Computed values

We ran HSE06 on As4 Pd3 Pt1 Zr3 in Cm, #8 and found that its Zr₃Pt₄As₄–Zr₃Pd₄As₄ mixing energy (I-42m endmembers as reference) is -0.243 meV per atom.

We ran AM05 on As4 Pd1 Pt3 Zr3 in Cm, #8 (remark: doubtful: it includes the strain energy of another functional's geometry) and found that its Zr₃Pt₄As₄–Zr₃Pd₄As₄ mixing energy (I-42m endmembers as reference) is -1.528 meV per atom.